Formula & Symmetry & Theory & Remark & Result \\
\hline
Rb$_{2}$WF$_{6}$ & P$\bar{3}$m1 & r²SCAN+U & - & ΔH$_{f}$ -3.0 eV per atom \\
ordered Mg$_{0.5}$Zn$_{0.5}$Au & P4/mmm & r2SCAN & metallic, and in good metals electrons carry most of the heat & κ$_{e}$ (Wiedemann–Franz, 300 K) 91 W/m-K; Pugh's ratio B/G 4.00; longitudinal elastic wave velocity (v$_{l}$) 3.47 km s⁻¹; transverse wave speed c$_{T}$ 1.50 km s⁻¹; average sound speed v$_{avg}$ 1.70 km s⁻¹; characteristic Debye temperature Θ 199 K; minimum lattice thermal conductivity 0.56 W/m-K \\